DFT results

| Crystal | Space group | Theory | Result |
|---|---|---|---|
| orthorhombic TaCrSi | Pnma, no. 62 | r²SCAN | field gradient Vzz (Ta) 9.80 ×10²¹ V/m²; field gradient's asymmetry (Ta) 0.33; quadrupole coupling size (Ta) 751 MHz; highest NQR line (Ta) 159 MHz; field gradient Vzz (Cr) 2.42 ×10²¹ V/m²; field gradient's asymmetry (Cr) 0.28 |
| Sr3CuRhO6 | C2/c | r²SCAN | field gradient Vzz (Cu) -6.41 ×10²¹ V/m²; field gradient's asymmetry (Cu) 0.27; quadrupole coupling size (Cu) 34.1 MHz; highest NQR line (Cu) 17.2 MHz; field gradient Vzz (Rh) -13.9 ×10²¹ V/m²; field gradient's asymmetry (Rh) 0.47 |
| rhombohedral TiSnSe₂ | R3̄m, no. 166 | r²SCAN | field gradient Vzz (Ti) -3.19 ×10²¹ V/m²; field gradient's asymmetry (Ti) 0.00; quadrupole coupling size (Ti) 19.1 MHz; highest NQR line (Ti) 4.08 MHz; field gradient Vzz (Sn) 14.7 ×10²¹ V/m²; field gradient's asymmetry (Sn) 0.00 |
| Rb4TlNi3F12 | Im-3m | r2SCAN+U | field gradient Vzz (Rb) 3.21 ×10²¹ V/m²; field gradient's asymmetry (Rb) 0.00; quadrupole coupling size (Rb) 10.4 MHz; highest NQR line (Rb) 5.18 MHz; field gradient Vzz (Tl) 0.00 ×10²¹ V/m²; field gradient Vzz (Ni) -6.16 ×10²¹ V/m² |